- ZnBe2Te3 [Cc]: r²SCAN+rVV10 ρ 5.32 g/cm³, energy above the lowest-energy combination of other phases 8 meV per atom, cohesive energy E_c 3.29 eV per atom
- Y3AlSe6 [Cmc21]: r²SCAN+rVV10 ρ 4.95 g/cm³, energy above the lowest-energy combination of other phases 2 meV per atom, cohesive energy E_c 5.19 eV per atom
- MgTi [Cmme]: GGA-PBEsol ρ 3.15 g/cm³, energy above the lowest-energy combination of other phases 38 meV per atom, density of states at the Fermi energy 0.55 per eV per atom
- Cs8Au8OsI15Br8 [Cm]: r²SCAN+rVV10 ρ 5.74 g/cm³, energy above the lowest-energy combination of other phases 113 meV per atom, cohesive energy E_c 2.75 eV per atom
- La16Pd15GeSb32 [I-42m]: r²SCAN ρ 7.77 g/cm³, energy above the lowest-energy combination of other phases 23 meV per atom, cohesive energy E_c 4.24 eV per atom, density of states at the Fermi energy 0.55 per eV per atom
- hexagonal barium cobaltite: r²SCAN ρ 6.22 g/cm³, energy above the lowest-energy combination of other phases -61 meV per atom, cohesive energy E_c 5.11 eV per atom, density of states at the Fermi energy 0.50 per eV per atom; vs expt.: density 6.1 g/cm³ (BaNiO3 type)
- K2Mg2ZnO4 [C2/c]: r²SCAN ρ 3.23 g/cm³, energy above the lowest-energy combination of other phases 48 meV per atom, cohesive energy E_c 4.09 eV per atom
- Mg2V4O9 [C2/c]: r²SCAN ρ 4.44 g/cm³, energy above the lowest-energy combination of other phases 24 meV per atom, cohesive energy E_c 5.92 eV per atom
- CdZn8Fe3(PO4)8 [P-1]: r²SCAN+U ρ 4.06 g/cm³, energy above the lowest-energy combination of other phases 4 meV per atom
- Mg3Cd2In6 [P-1]: r²SCAN+rVV10 ρ 6.40 g/cm³, energy above the lowest-energy combination of other phases 35 meV per atom, cohesive energy E_c 2.23 eV per atom, density of states at the Fermi energy 0.36 per eV per atom
- Nb2AlB6 [P6/mmm]: GGA-PBEsol ρ 5.74 g/cm³, energy above the lowest-energy combination of other phases 24 meV per atom, density of states at the Fermi energy 0.28 per eV per atom
- Zr4Al3C6 [P63/mmc]: r²SCAN ρ 5.36 g/cm³, energy above the lowest-energy combination of other phases -1 meV per atom, cohesive energy E_c 6.83 eV per atom, density of states at the Fermi energy 0.07 per eV per atom